Calculated properties

Compound & Space group & Theory & a-axis refractive index at 589 nm & Refractive index n along [010] at λ = 589 nm & Refractive index n$_{c}$ at 589 nm \\
\hline
Br1 Cd1 Cl2 Tl1 & Cmcm & r2SCAN+rVV10 shifted to the HSE06 gap & 2.03 & 2.08 & 2.08 \\